{"formula": "ScTe₂", "sg": "C2/m", "xc": "r2SCAN", "electronic density of states near the Fermi level (within about 0.4 eV) [states/eV per atom]": 0.330}
{"formula": "BaMnAl3", "sg": "Pm-3m", "case": "Ca substituting for Ba, 1 in 8", "xc": "HSE06", "electronic density of states near the Fermi level (within about 0.4 eV) [states/eV per atom]": 0.244}
{"formula": "Al₂CuTi₃", "sg": "P2/m", "xc": "PBEsol", "electronic density of states near the Fermi level (within about 0.4 eV) [states/eV per atom]": 0.963}
{"formula": "FeSc₂S₄", "sg": "I4₁/amd", "xc": "r2SCAN", "remark": "doubtful: the average over energy may be far from the value at the Fermi level itself, and can even change the other way", "electronic density of states near the Fermi level (within about 0.4 eV) [states/eV per atom]": 0.175, "degree of spin polarisation around EF [%]": -98.38}
{"formula": "CuAgCo₃", "sg": "Pm", "case": "magnesium substituting for copper (site 2 of 2), 1 in every 8 substituted", "xc": "r2SCAN", "electronic density of states near the Fermi level (within about 0.4 eV) [states/eV per atom]": 0.683, "degree of spin polarisation around EF [%]": -60.18, "net spin magnetisation per cell [Bohr magnetons]": 44.3, "maximum atom-resolved spin moment [Bohr magnetons]": 2.030}
{"formula": "Ba2InGa7", "sg": "P-4m2", "xc": "HSE06", "electronic density of states near the Fermi level (within about 0.4 eV) [states/eV per atom]": 0.237}
{"formula": "Co₂Ta", "sg": "Fd3̄m", "xc": "HSEsol", "remark": "doubtful: the cell isn't fully relaxed", "electronic density of states near the Fermi level (within about 0.4 eV) [states/eV per atom]": 0.779, "degree of spin polarisation around EF [%]": -13.10, "maximum atom-resolved spin moment [Bohr magnetons]": 2.112}
{"formula": "Ti₂MgO₄ spinel", "sg": "Fd3̄m", "xc": "LAK", "electronic density of states near the Fermi level (within about 0.4 eV) [states/eV per atom]": 0.428, "degree of spin polarisation around EF [%]": 84.01, "maximum atom-resolved spin moment [Bohr magnetons]": 0.861}
{"formula": "NiCu₄", "sg": "I4/m", "xc": "MS-PBEl", "electronic density of states near the Fermi level (within about 0.4 eV) [states/eV per atom]": 0.509}
{"formula": "Sc₈PTe₃S₃", "sg": "R3̄m", "case": "neutral scandium vacancy (next to 3 S), simulation box of 30 atoms", "xc": "OFR2", "electronic density of states near the Fermi level (within about 0.4 eV) [states/eV per atom]": 0.536}
{"formula": "Sc₃AsTe₃", "sg": "P2₁/m", "case": "neutral scandium vacancy (next to 1 As and 5 Te), simulation box of 28 atoms", "xc": "HSE06", "electronic density of states near the Fermi level (within about 0.4 eV) [states/eV per atom]": 0.264}
{"formula": "Fe₃Ti₃As₂P", "sg": "P6̄", "xc": "PBEsol", "electronic density of states near the Fermi level (within about 0.4 eV) [states/eV per atom]": 0.801, "ΔE_mix vs. P6̄2m TiFeP and P6̄2m TiFeAs [meV/atom]": 5.370}
{"formula": "Ir₄Y₂GeSi₃", "sg": "P4̄m2", "case": "neutral germanium-on-iridium antisite (site 2 of 3), simulation box of 30 atoms", "xc": "HSE06", "electronic density of states near the Fermi level (within about 0.4 eV) [states/eV per atom]": 0.366}
{"formula": "Pt₃CuNi₄Co₂", "sg": "C2", "xc": "PBEsol", "electronic density of states near the Fermi level (within about 0.4 eV) [states/eV per atom]": 1.254, "degree of spin polarisation around EF [%]": -47.41, "maximum atom-resolved spin moment [Bohr magnetons]": 1.817, "ΔE_mix vs. Imm2 CoNi₂Cu₂ and Imm2 CoNi₂Pt₂ [meV/atom]": -10.31}
{"formula": "PtCoHf₆", "sg": "Pm3̄", "xc": "PBEsol", "electronic density of states near the Fermi level (within about 0.4 eV) [states/eV per atom]": 1.167, "ΔE_mix vs. Pm3̄n Hf₃Pt and Pm3̄n Hf₃Co [meV/atom]": 4.258}
{"formula": "Hf₂Al₂Ti₂C₅", "sg": "R3̄m", "xc": "r2SCAN+SOC", "remark": "doubtful: the average over energy may be far from the value at the Fermi level itself, and can even change the other way", "electronic density of states near the Fermi level (within about 0.4 eV) [states/eV per atom]": 0.254}
{"formula": "Ni₇HfAs₂", "sg": "I4/mmm", "case": "neutral hafnium vacancy, simulation box of 50 atoms", "xc": "PBEsol", "electronic density of states near the Fermi level (within about 0.4 eV) [states/eV per atom]": 0.543}
{"formula": "yttrium hexaboride (YB₆)", "sg": "Pm3̄m", "xc": "r2SCAN+rVV10", "electronic density of states near the Fermi level (within about 0.4 eV) [states/eV per atom]": 0.117}
{"formula": "Co₁₇Y₂", "sg": "R3̄m", "case": "iridium substituting for cobalt (14-fold site), 1 in every 34 substituted", "xc": "PBEsol", "electronic density of states near the Fermi level (within about 0.4 eV) [states/eV per atom]": 1.151, "degree of spin polarisation around EF [%]": -60.57, "net spin magnetisation per cell [Bohr magnetons]": 49.51, "maximum atom-resolved spin moment [Bohr magnetons]": 1.686}
{"formula": "FeNiSe4", "sg": "P21/c", "xc": "PBEsol", "electronic density of states near the Fermi level (within about 0.4 eV) [states/eV per atom]": 0.657, "maximum atom-resolved spin moment [Bohr magnetons]": 0.030, "degree of spin polarisation around EF [%]": 0.12}
{"formula": "Cu₄RhSc", "sg": "F4̄3m", "case": "lutetium substituting for scandium, 1 in every 4 substituted", "xc": "PBEsol", "electronic density of states near the Fermi level (within about 0.4 eV) [states/eV per atom]": 0.611}
{"formula": "Cu₆LaSi₂", "sg": "P4/mmm", "xc": "PBEsol", "electronic density of states near the Fermi level (within about 0.4 eV) [states/eV per atom]": 0.368, "Hill-averaged shear modulus GH [GPa]": 64.05, "Young's modulus E in the Hill approximation [GPa]": 165.2, "C11 [GPa]": 232.9, "C12 [GPa]": 48.51, "C13 [GPa]": 103.9}
{"formula": "NbRu2NiAl2", "sg": "Amm2", "case": "Ga substituting for Al (next to 4 Al, 2 Nb, 4 Ni and 4 Ru), 12.5% Ga", "xc": "PBEsol", "electronic density of states near the Fermi level (within about 0.4 eV) [states/eV per atom]": 0.554}
{"formula": "V₃TaTe₈", "sg": "P6̄m2", "case": "neutral vanadium interstitial, simulation box of 36 atoms", "xc": "LDA", "remark": "doubtful", "electronic density of states near the Fermi level (within about 0.4 eV) [states/eV per atom]": 0.727, "degree of spin polarisation around EF [%]": 3.98, "net spin magnetisation per cell [Bohr magnetons]": 5.261, "maximum atom-resolved spin moment [Bohr magnetons]": 2.317}